Calculated properties

VMoPtNi [Pmmm] / PBEsol / density of states within about 0.2 eV of the Fermi energy: 0.898 states/eV per atom / mean carrier speed at the Fermi energy: 3.260 10⁵ m/s